Computed values

1. reaction Ru(dmbd)(CO)3* → Ru(dmbd)(CO)2* + CO* on Ru(0001) precovered with 3.8 CO per nm², 1.59 nm² cell, dmbd: 2,3-dimethylbutadiene: RPBE//rev-vdW-DF2 (remark: the clean surface's value is doubtful; the top lies below the separated reactants or products) energy of the transition state less that on the clean surface, both relative to the gas 0.54 eV
2. CH3CH2OH(ads) → CH3CH2O(ads) + H(ads) on Ir(111) with 1.9 nm⁻² of preadsorbed hexafluoroacetylacetonate, 1.61 nm² cell, hfac: hexafluoroacetylacetonate: optB88-vdW//rev-vdW-DF2 (remark: the same calculation in rev-vdW-DF2 missed its lab check on clean surfaces' barriers; the clean surface's cell may differ in width) energy of the transition state less that on the clean surface, both relative to the gas -0.08 eV
3. reaction Rh(EtCp)(cod)* → Rh(cyclo[C(CHCH3)CHCHCHCH])(cod)* + H* on Rh(111) precovered with 10.2 H per nm², 1.57 nm² cell, cod: 1,5-cyclooctadiene: RPBE//rev-vdW-DF2 energy of the transition state less that on the clean surface, both relative to the gas 0.30 eV
4. bond-breaking step CH3CH(CH3)OH* → CH3CH(CH3)O* + H* on bromine-precovered molybdenum (110), 5.3 Br nm⁻², 1.12 nm² surface supercell: rev-vdW-DF2 (remark: this method missed its lab check on clean surfaces' barriers) energy of the transition state less that on the clean surface, both relative to the gas 0.43 eV